Calculated properties

Compound; Symmetry; System; Theory; Remark; Result
orthorhombic BiInO3(110) on a monoclinic NdSe2(100) substrate; -; -; r²SCAN+rVV10 with HSE06 band edges; 4f levels left out; "valence band lineup (BiInO3 measured from NdSe2) -2.12 eV; conduction band lineup (BiInO3 measured from NdSe2) 1.27 eV"
Ga2Hf4N; P4/mmm; partner: MgO(001); r²SCAN+rVV10; -; work of adhesion Wad on MgO(001) (r2SCAN+rVV10) 2.15 J m⁻²